First-principles data

According to DFT-r2SCAN, SrAgAu$_2$Al (I$\bar{4}$m2) has a d$_{NN}$(Ag–Au) of 2.71 Å, a d$_{NN}$(Au–Al) of 2.71 Å and a d$_{NN}$(Sr–Au) of 3.31 Å.
At the DFT-r2SCAN level, Mg$_8$Au$_3$Sn$_2$ (Cmmm) shows a d$_{NN}$(Mg–Au) of 2.80 Å and a d$_{NN}$(Mg–Sn) of 2.86 Å.
According to r²SCAN+rVV10, NiTeSe (P3m1) has a d$_{NN}$(Ni–Se) of 2.43 Å and a d$_{NN}$(Ni–Te) of 2.53 Å.
At the r²SCAN+rVV10 level, C$_6$H$_{10}$O$_5$ (C2) shows a d$_{NN}$(H–O) of 0.99 Å, a d$_{NN}$(C–H) of 1.09 Å and a d$_{NN}$(C–O) of 1.21 Å.
At the DFT-r2SCAN level, AlAsO$_4$ (I4$_1$md) shows a d$_{NN}$(As–O) of 1.77 Å and a d$_{NN}$(Al–O) of 1.86 Å.
According to DFT-r2SCAN, Cr$_5$Rh$_6$As (Immm) has a d$_{NN}$(Rh–As) of 2.51 Å, a d$_{NN}$(Cr–Rh) of 2.53 Å and a Cr–Cr nearest-neighbor distance of 2.67 Å.
According to DFT-r2SCAN, GaPO$_4$ (P2$_1$) has a d$_{NN}$(P–O) of 1.52 Å and a d$_{NN}$(Ga–O) of 1.80 Å.
According to DFT-r2SCAN, SrLu$_2$S$_4$ (Pnma) has a d$_{NN}$(Lu–S) of 2.64 Å and a d$_{NN}$(Sr–S) of 3.06 Å.
According to DFT-r2SCAN, Sc$_2$Ru$_5$AlSi$_2$ (P4/mbm) has a d$_{NN}$(Ru–Si) of 2.33 Å, a d$_{NN}$(Ru–Al) of 2.61 Å and a d$_{NN}$(Sc–Si) of 2.72 Å.
At the DFT-r2SCAN level, Pd$_2$Bi$_2$Te (Cmc2$_1$) shows a d$_{NN}$(Pd–Te) of 2.75 Å and a d$_{NN}$(Pd–Bi) of 2.77 Å.
At the r²SCAN+rVV10 level, C$_{26}$H$_{18}$Mn$_4$N$_{20}$O$_{10}$ (P$\bar{1}$) shows a d$_{NN}$(Mn–O) of 2.02 Å.
According to r²SCAN+U, Cu$_2$Ru$_3$O$_8$ (C2/m) has a d$_{NN}$(Ru–O) of 1.92 Å and a d$_{NN}$(Cu–O) of 1.96 Å.
At the DFT-r2SCAN level, La3NiIn11 (P4/mmm) shows a d$_{NN}$(Ni–In) of 2.76 Å, an In–In nearest-neighbor distance of 2.87 Å and a d$_{NN}$(La–In) of 3.32 Å.
At the DFT-r2SCAN level, Ni$_2$Rh$_6$Pd (C2/m) shows a Rh–Rh nearest-neighbor distance of 2.57 Å, a d$_{NN}$(Ni–Rh) of 2.60 Å and a d$_{NN}$(Ni–Pd) of 2.67 Å.
At the r²SCAN+rVV10 level, Li2AgReCl8 (P2/m) shows a d$_{NN}$(Re–Cl) of 2.34 Å, a d$_{NN}$(Ag–Cl) of 2.40 Å and a d$_{NN}$(Li–Cl) of 2.44 Å.
At the r²SCAN+U level, AgCoPuCl$_6$ (P$\bar{3}$1c) shows a d$_{NN}$(Co–Cl) of 2.47 Å, a d$_{NN}$(Pu–Cl) of 2.73 Å and a d$_{NN}$(Ag–Cl) of 2.78 Å.
At the DFT-r2SCAN level, TaWMo (I4mm) shows a d$_{NN}$(W–Mo) of 2.73 Å and a d$_{NN}$(Ta–Mo) of 2.79 Å.
According to DFT-r2SCAN, HgZnP$_2$O$_7$ (C2) has a d$_{NN}$(P–O) of 1.51 Å, a d$_{NN}$(Zn–O) of 2.06 Å and a d$_{NN}$(Hg–O) of 2.23 Å.
According to DFT-r2SCAN, SrCaCu3 (Cmcm) has a Cu–Cu nearest-neighbor distance of 2.44 Å, a d$_{NN}$(Ca–Cu) of 2.98 Å and a d$_{NN}$(Sr–Cu) of 3.22 Å.
According to DFT-r2SCAN, LiAc$_4$PtO$_8$ (Cmmm) has a d$_{NN}$(Pt–O) of 2.00 Å, a d$_{NN}$(Li–O) of 2.14 Å and a d$_{NN}$(Ac–O) of 2.46 Å.
According to DFT-r2SCAN, Ti$_4$Mo$_3$Cu (Pmmm) has a d$_{NN}$(Ti–Mo) of 2.63 Å and a d$_{NN}$(Ti–Cu) of 2.69 Å.
At the DFT-r2SCAN level, TiCoRhSn (F$\bar{4}$3m) shows a d$_{NN}$(Co–Sn) of 2.69 Å and a d$_{NN}$(Ti–Rh) of 2.69 Å.
According to r²SCAN+U, CoPO$_4$·H$_2$O (C2/c) has a d$_{NN}$(H–O) of 1.01 Å, a d$_{NN}$(P–O) of 1.53 Å and a d$_{NN}$(Co–O) of 1.86 Å.
At the DFT-r2SCAN level, HfTa2 (P63/mmc) shows a Ta–Ta nearest-neighbor distance of 2.70 Å and a d$_{NN}$(Hf–Ta) of 3.19 Å.